Calculated properties

compound  symmetry  case  theory  remark  result
hexagonal PdSe<sub>2</sub>Zr<sub>6</sub>  P-62m, #189  at 15 GPa  DFT (r2SCAN)  -  V/N 18.3 Å3/atom
CH4As2O  P-421m  at 3 GPa  r2SCAN+rVV10  -  hole effective mass (harmonic mean over directions) 1.321 m_0
monoclinic Co<sub>2</sub>GePSr  Cm, #8  -  DFT (r2SCAN)  doubtful: it includes the strain energy of another functional's geometry  energy difference ΔE with respect to the I4mm ordered configuration -3.047 meV atom⁻¹
Chevrel-phase Mo<sub>6</sub>NpSe<sub>8</sub>  -  -  DFT (PBEsol)  -  DOS within ~0.4 eV of E<sub>F</sub> 0.642 states/eV per atom; spin polarisation in the vicinity of the Fermi level 58.79 %; largest local magnetic moment (spin contribution) 3.697 Bohr magnetons